Simulation summary

Within rev-vdW-DF2, the band of the O-H stretch of weakly hydrogen-bonded OH bonded to Si (one mode per cell) at the reacting site after the step O-H* + SiH3(NiPr2) → O-SiH3* + HNiPr2 on amorphous SiO$_2$ with 4.1 OH/nm² (cell area 1.5 nm²) (remark: such values missed their lab check in r2SCAN+rVV10; one small patch, and a learned potential made the glass; the product may have lower forms) is found to have a harmonic frequency of 3598 1/cm.

Within r²SCAN, a regular Si-O bond near the interface of HfO2 on Si(001) (0.1 Å into the Si from interface 2, the lower (001) face of Si against HfO2, total charge 0, reaction: Si-O + H2 → Si-H + H-O) (remark: one path at one site in one model; the products have a lower arrangement; not checked against measurements) is found to have an energy change from the isolated neutral site and gaseous H$_2$ to the final state of 1.88 eV.

A gain peak (mostly the antisymmetric C-H stretch of CH3 bonded to N; the lower in wavenumber of 2 such) in the infrared difference spectrum (after less before, reacting groups only, field normal to the surface, 20 cm-1 line width) of the step Hf(NMe2)4 → Hf(NMe2)3* + NMe2* on p(2×2) buckled-dimer reconstruction of clean Ge(100) (cell area 1.3 nm²) was studied in r²SCAN+rVV10 (remark: the product may have lower forms), where its harmonic frequency equals 3030 1/cm.

Within r²SCAN+rVV10, Sb on Te's site in Mg3CdTe4 (P-43m) (an ordered alloy) is found to have a r$_{min}$(Sb–Te), charge state q = +3 of 2.90 Å, an off-centre displacement of the Sb atom at charge +3 of 1.57 Å, a r$_{min}$(Sb–Mg), charge state q = +2 of 2.87 Å and an off-centre displacement of the Sb atom at charge +2 of 1.08 Å.

Within r²SCAN molecular dynamics, one impact of a neutral 25 eV Ar atom on free-standing single-layer graphene (launched straight down at a 0 K slab, toward a spot 0.1 Å from the middle of the widest space between top atoms, on a line 1.32 Å from one top C and 1.36 Å from a second, depths counted down from the highest host atom, negative values lying above it) (remark: one trajectory, not a mean) is found to have an E$_k$(slab) after 1.2 fs of 0.00 eV, an E$_k$(slab) after 7.1 fs of 0.00 eV, an E$_k$(slab) after 13.2 fs of 0.11 eV, an E$_k$(slab) after 20.4 fs of 2.39 eV, an E$_k$(slab) after 22.3 fs of 3.81 eV and an E$_k$(slab) after 48 fs of 11.33 eV.

Within r²SCAN on r²SCAN+rVV10 geometries, 2H-MoTe2 (P63/mmc) with Nb on 2% of the Mo sites (2.6×10²⁰ cm⁻³) (bulk layered crystal, periodic array of neutral dopants, at the undoped r2SCAN+rVV10 lattice, no spin-orbit coupling) (remark: not checked against measurements; the sampled k-points may miss some valleys) is found to have a valence band maximum relative to the Fermi level in the undoped crystal with the same hole density and a uniform neutralising background of 0.096 eV.

A substitutional C impurity at the Sb site in GaSb (net charge -1 e) was studied in PBEsol (partly with r²SCAN force constants) + T-matrix (remark: not checked against measurements; the defect's scattering is probably a little low; a charged defect's resonance can depend on the cell's size; the host's gap nearly or wholly closes in this functional), where its lowest resonant phonon-scattering frequency, sharp or broad, from the scattering phase shifts equals 2.4 THz.

Within RPBE//r²SCAN+rVV10, the reaction CoCp2 → Co(C5H5)* + C5H5* (dissociative adsorption) on uncovered Mo(110) surface (1.12 nm² surface cell) (remark: not checked against measurements) is found to have an energy of the product relative to the separated reactants of -2.71 eV.

the reaction AlH(CH3)2* → Al(CH3)2* + H* on Al-terminated γ-TiAl(110) precovered with 7.3 I per nm² (surface cell area 1.37 nm²) was studied in RPBE//rev-vdW-DF2 (remark: this method puts whole depositions too far uphill; the surface itself rearranges; the layer rearranges into a lower form than its reference; an adsorbed state may be short-lived; the layer has a lower arrangement that the search missed; the search may have missed a lower arrangement of the layer; may include a further rebuilding of the surface), where its ΔE$_{rxn}$ (species adsorbed separately) equals -0.90 eV.

An In atom (bonded to 6 O; 3.59 Å from the defect) at an O vacancy holding two H (charge +2; as one H on metal and a hydroxyl; the missing O was bonded to 4 Zn; nearest metals Zn at 1.7 Å, Zn at 2.0 Å, Zn at 2.2 Å, Zn at 2.6 Å and In at 3.1 Å) in amorphous In-Zn-O with In:Zn = 1:5 was studied in LAK on r²SCAN geometries (remark: such values missed their lab check, which had only other elements; a learned potential made the glass; includes a lasting rearrangement of the glass; the sign means little, as η is near 1), where its ¹¹⁵In quadrupole coupling C_Q (eQV_zz/h) equals 87 MHz.

Cu on Mg's site in MgZn3Se4 (P-43m) (an ordered alloy) was studied in HSE (remark: this method missed its lab check on levels), where its PL FWHM (300 K, electron capture, initial charge 0) equals 0.28 eV.

A substitutional Bi impurity at the Ga site in monoclinic Ga$_2$O$_3$ (Ga site with O coordination number 6 and average bond distance 2.00 Å, supercell moment 0 μB for charge +2, 1 μB for charge +1) was studied in DD-r²SCAN (remark: the host also self-traps holes; such values missed their lab check), where its vertical emission energy for radiative capture of a hole by the defect in charge state +1 equals 1.44 eV and its Franck-Condon photoionization energy for hole release from charge +2 equals 4.08 eV.

A substitutional B impurity at the Zr site in zircon-type ZrSiO$_4$ was studied in G0W0@r²SCAN + r²SCAN relaxation energies (remark: the host's gap may be too narrow; the carriers probably lie mostly on the host's atoms; not converged with the cell's size; not checked against measurements), where its charge-state transition level (+3/+2) referenced to the VBM equals 1.14 eV.

Within r²SCAN ΔSCF on r²SCAN+rVV10 geometries, a Cl atom (bonded to P; one of 3 alike) of intact adsorbed PCl3 on bare TiSi$_2$ (001) substrate (C54 phase) (adsorbate coverage of 0.64 per nm²) (remark: not checked against measurements; the thin slab distorts; the surface is metastable, as it has a lower form; at best metastable, as a reacted form is lower) is found to have a Cl 2p3/2 BE shift (after adding the work function of the surface without adsorbates, reference: Cl attached to P in PCl$_3$ vapor) of -3.36 eV, a Cl 2p3/2 BE shift, initial-state part (adsorbate-free surface WF added, reference: Cl bonded to P in gas-phase PCl$_3$) of -0.66 eV and an electronic relaxation part of the work-function-corrected chlorine 2p3/2 XPS shift vs. Cl attached to P in PCl$_3$ vapour (Φ of the adsorbate-free surface added) of -2.70 eV.

Within HSE06 on r²SCAN geometries, an O atom (bonded to 1 In and 3 Zn; 3.80 Å from the defect) at interstitial H (charge -1; as a hydroxyl; nearest metals Ga at 2.3 Å, Zn at 2.6 Å, Ga at 2.6 Å, In at 2.8 Å and In at 2.8 Å) in a-In–Ga–Zn–O with cation ratio In:Ga:Zn = 2:1:3 (remark: such values missed their lab check; a learned potential made the glass; metals trap two of the electrons, and in HSE06 such forms are almost never as stable as charge +1; includes a lasting rearrangement of the glass; the sign means little, as η is near 1) is found to have a ¹⁷O quadrupole coupling constant (C_Q) of 1.99 MHz.

Within HSE06 on r²SCAN+rVV10 geometries, wurtzite-phase ZnO in which sulfur occupies 4.17% of the anion positions (fully relaxed Zn$_{48}$O$_{46}$S$_2$ supercell) (remark: this method missed its lab check) is found to have a calculated VBM–CBM gap (counting any defect levels) of 2.5 eV.